Computed values

DFT-r2SCAN gives Pb$_3$Th (space group Pm-3m) a 400–700 nm absorption cross section per volume of a sphere in water in the small-particle limit of 12 μm²/μm³ and a 700–1350 nm absorption cross section per volume of a sphere in water in the small-particle limit of 4.5 μm²/μm³.

DFT-r2SCAN gives VTaGeC (space group P-6m2) a 400–700 nm absorption cross section per volume of a sphere in water in the small-particle limit of 14 μm²/μm³ and a 700–1350 nm absorption cross section per volume of a sphere in water in the small-particle limit of 4.9 μm²/μm³.

DFT-r2SCAN gives LaIrPtSn2 (space group P4/nmm) a 400–700 nm absorption cross section per volume of a sphere in water in the small-particle limit of 23 μm²/μm³ and a 700–1350 nm absorption cross section per volume of a sphere in water in the small-particle limit of 7.1 μm²/μm³.

DFT-r2SCAN predicts that VRuIrZn (space group F-43m) has a 400–700 nm absorption cross section per volume of a sphere in water in the small-particle limit of 5.3 μm²/μm³ and a 700–1350 nm absorption cross section per volume of a sphere in water in the small-particle limit of 1.3 μm²/μm³.